* Cd2Sn2As3P (space group C2), (100) surface, ending in half a plane of As over CdSn, from the bulk band edges: r²SCAN+rVV10 electron affinity χ 4.91 eV
* calcium zinc phosphide CaZn₂P₂ (space group P3̄m1, #164): r2SCAN computed band gap 1.12 eV